First-principles data

Q: What does WC give for zinc-blende SiGe?
A: The volume is 21.3 Å³/atom.